First-principles data

crystal & system & functional & remark & O 1s BE shift (initial state only) vs. mean O BE of the defect-free film [eV] & O 1s binding energy shift without final-state effects, relative to the same atom in the absence of the defect [eV] \\
\hline
glassy Ga$_{2}$O$_{3}$ & O atom (of a hydroxyl; neighbours Ga at 1.88 Å (which has 4 O), Ga at 2.08 Å (5 O); H at 0.977 Å; 0.98 Å from the defect) at interstitial H (charge +1; as a hydroxyl; nearest metals Ga at 2.4 Å, Ga at 2.5 Å, Ga at 2.5 Å, Ga at 2.7 Å and Ga at 2.8 Å) & DFT-r2SCAN & not checked against measurements; a learned potential made the glass; without the cell's charged background, about 0.2 eV higher per unit of positive charge; with the core hole its sign may differ & 0.35 & 0.48 \\
amorphous InGaZnO$_{4}$ generated with a cooling rate of 3 K/ps & O atom (bonded to 3 In and 1 Ga; 2.53 Å from the defect) at an O vacancy holding one H (charge -1; as H on metal; the missing O was bonded to 2 In and 1 Zn; nearest metals In at 1.8 Å, In at 1.8 Å, Zn at 2.0 Å, Ga at 3.0 Å and Ga at 3.4 Å) & DFT-r2SCAN & not checked against measurements; a learned potential made the glass; metals trap two of the electrons, and in HSE06 such forms are almost never as stable as charge +1; without the cell's charged background, about 0.2 eV higher per unit of positive charge; with the core hole its sign may differ & 0.00 & -0.25 \\
amorphous In-Ga mixed oxide with a molar In-to-Ga ratio of 3:1 & O atom (bonded to 2 In and 1 Ga; to 3 In and 1 Ga without the defect; 2.91 Å from the defect) at an O vacancy (charge +2; the missing O was bonded to 3 In; nearest metals In at 2.3 Å, In at 2.4 Å, In at 2.5 Å, In at 2.8 Å and Ga at 3.7 Å) & DFT-r2SCAN & not checked against measurements; a learned potential made the glass; without the cell's charged background, about 0.2 eV higher per unit of positive charge; with the core hole its sign may differ & -0.11 & 0.24 \\
amorphous indium gallium zinc oxide with an atomic ratio of In:Ga:Zn = 2:1:1 & O atom (bonded to 2 In and 2 Zn; 3.21 Å from the defect) at interstitial H (charge +1; as a hydroxyl; nearest metals Ga at 2.4 Å, In at 2.5 Å, Zn at 2.6 Å, In at 2.6 Å and Zn at 3.0 Å) & DFT-r2SCAN & not checked against measurements; a learned potential made the glass; without the cell's charged background, about 0.2 eV higher per unit of positive charge; with the core hole its sign may differ & 0.48 & -0.07 \\
amorphous indium gallium zinc oxide with an atomic ratio of In:Ga:Zn = 5:1:3 & O atom (bonded to 1 In and 3 Zn; 2.85 Å from the defect) at an O vacancy (charge +2; the missing O was bonded to 3 In and 1 Zn; nearest metals Zn at 2.1 Å, In at 2.5 Å, In at 2.8 Å, In at 2.9 Å and Zn at 3.2 Å) & DFT-r2SCAN & not checked against measurements; a learned potential made the glass; includes a lasting rearrangement of the glass; without the cell's charged background, about 0.2 eV higher per unit of positive charge; with the core hole its sign may differ & 0.23 & 0.00 \\
amorphous indium gallium zinc oxide with an atomic ratio of In:Ga:Zn = 5:1:6 & O atom (neighbours Zn at 1.91 Å (which has 3 O), Ga at 2.00 Å (5 O), In at 2.20 Å (7 O), In at 2.55 Å (5 O); 2.71 Å from the defect) at an O vacancy holding one H (charge -1; as H on metal; the missing O was bonded to 3 In; nearest metals In at 1.9 Å, In at 2.2 Å, In at 2.4 Å, In at 2.5 Å and Ga at 3.6 Å) & DFT-r2SCAN & not checked against measurements; a learned potential made the glass; it may ionize in a larger cell; metals trap two of the electrons, and in HSE06 such forms are almost never as stable as charge +1; includes a lasting rearrangement of the glass; without the cell's charged background, about 0.2 eV higher per unit of positive charge; with the core hole its sign may differ & 0.19 & 0.31 \\
amorphous Ga-Zn mixed oxide with a molar Ga-to-Zn ratio of 1:2 & O atom (bonded to 2 Ga and 1 Zn; to 1 Ga and 2 Zn without the defect; 2.28 Å from the defect) at an O vacancy (charge +2; the missing O was bonded to 2 Ga and 2 Zn; nearest metals Ga at 2.1 Å, Zn at 2.4 Å, Zn at 2.8 Å, Ga at 3.0 Å and Zn at 3.4 Å) & DFT-r2SCAN & not checked against measurements; a learned potential made the glass; includes a lasting rearrangement of the glass; without the cell's charged background, about 0.2 eV higher per unit of positive charge; with the core hole its sign may differ & 0.36 & 0.46 \\
amorphous indium gallium zinc oxide with an atomic ratio of In:Ga:Zn = 2:1:3 & O atom (bonded to 2 In and 1 Ga; 2.68 Å from the defect) at interstitial H (charge -1; as a hydroxyl; nearest metals Zn at 2.4 Å, Zn at 2.6 Å, In at 2.7 Å, In at 2.7 Å and Zn at 2.8 Å) & DFT-r2SCAN & not checked against measurements; a learned potential made the glass; it may ionize in a larger cell; metals trap two of the electrons, and in HSE06 such forms are almost never as stable as charge +1; includes a lasting rearrangement of the glass; without the cell's charged background, about 0.2 eV higher per unit of positive charge; with the core hole its sign may differ & -0.27 & -0.40 \\